| compound | space group | theory | result |
|---|---|---|---|
| Li1 Mg1 P1 Se4 | I$\bar{4}$, no. 82 | r²SCAN+rVV10 | volume 25.9 A^3/atom |
| Cl1 La1 Te1 | Pnma, no. 62 | r²SCAN+rVV10 | B$_0$ 62 GPa |